- zincblende aluminium arsenide, aluminum-site tantalum (TaAl), neutral charge state, spin magnetic moment 2 μB: r2SCAN meta-GGA Ta off-site displacement Δr 0.00 Å